Calculations on YRu2GeSi in I4mm with PET-OMat-S (machine-learned potential) yield a C44 of 62.02 GPa, a VRH Poisson's ratio of 0.296, an aggregate compressional wave velocity VP of 5.563 km/s, a transverse sound velocity vt of the polycrystalline aggregate of 2.994 km/s and a Debye temperature ΘD from the average sound velocity of 384.7 K.

With MACE-MPA-0 (machine-learned potential), we obtain for TiNb3 in P4/mmm a C44 of 3.21 GPa and a VRH Poisson's ratio of 0.468.

Calculations on IrRhZnSi in F-43m with GGA-PBEsol yield a C44 of 78.93 GPa, a VRH Poisson's ratio of 0.391, an aggregate compressional wave velocity VP of 5.132 km/s, a transverse sound velocity vt of the polycrystalline aggregate of 2.169 km/s and a Debye temperature ΘD from the average sound velocity of 311.5 K.

Calculations on Y5Ru4Ga in P4/mmm with PET-OMAD-S (machine-learned potential) yield a C44 of 35.06 GPa, a VRH Poisson's ratio of 0.318, an aggregate compressional wave velocity VP of 4.411 km/s, a transverse sound velocity vt of the polycrystalline aggregate of 2.281 km/s and a Debye temperature ΘD from the average sound velocity of 282.1 K.

With rVV10, we obtain for PtPdTe3S in P3m1 a C44 of 19.31 GPa and a VRH Poisson's ratio of 0.313.

With PET-OMAD-S (machine-learned potential), we obtain for Au12InSi in R-3 a C44 of 23.78 GPa, a Γ-point frequency of the computational cell's topmost phonon branch of 310.3 1/cm, a VRH Poisson's ratio of 0.445, an aggregate compressional wave velocity VP of 3.011 km/s, a transverse sound velocity vt of the polycrystalline aggregate of 0.947 km/s and a Debye temperature ΘD from the average sound velocity of 124.4 K.

With MACE-MPA-0+D3(BJ) (machine-learned potential), we obtain for SrTaNO2 in I4cm a C44 of 105.5 GPa, a Γ-point frequency of the computational cell's topmost phonon branch of 926.6 1/cm, a VRH Poisson's ratio of 0.240, an aggregate compressional wave velocity VP of 6.228 km/s, a transverse sound velocity vt of the polycrystalline aggregate of 3.642 km/s and a Debye temperature ΘD from the average sound velocity of 508.0 K.

With r²SCAN, we obtain for CuGa2PSe2 in I-4m2 a C44 of 49.34 GPa, a VRH Poisson's ratio of 0.283, an aggregate compressional wave velocity VP of 4.983 km/s, a transverse sound velocity vt of the polycrystalline aggregate of 2.740 km/s and a Debye temperature ΘD from the average sound velocity of 328.2 K.

With GGA-PBEsol, we obtain for AgTlS2 in I-42d a C44 of 21.54 GPa, a VRH Poisson's ratio of 0.384, an aggregate compressional wave velocity VP of 3.502 km/s, a transverse sound velocity vt of the polycrystalline aggregate of 1.518 km/s and a Debye temperature ΘD from the average sound velocity of 174.8 K.

With PET-OMat-S (machine-learned potential), we obtain for Ti4GeC2Bi in P-6m2 a C44 of 72.07 GPa, a VRH Poisson's ratio of 0.255, an aggregate compressional wave velocity VP of 5.643 km/s, a transverse sound velocity vt of the polycrystalline aggregate of 3.235 km/s and a Debye temperature ΘD from the average sound velocity of 435.6 K.

Calculations on CaHgBr2 in R-3m with PET-OMat-S (machine-learned potential) (remark: doubtful: it relaxed to a cell whose proportions differ from the given one's by over 8%) yield a C44 of 0.61 GPa, a VRH Poisson's ratio of 0.258, an aggregate compressional wave velocity VP of 1.459 km/s, a transverse sound velocity vt of the polycrystalline aggregate of 0.833 km/s and a Debye temperature ΘD from the average sound velocity of 79.54 K.

Calculations on VCr2Mn in F-43m with GGA-PBEsol yield a C44 of 96.12 GPa, a maximum site-projected spin moment of 0.000 Bohr magnetons, a VRH Poisson's ratio of 0.295, an aggregate compressional wave velocity VP of 7.527 km/s, a transverse sound velocity vt of the polycrystalline aggregate of 4.056 km/s and a Debye temperature ΘD from the average sound velocity of 601.1 K.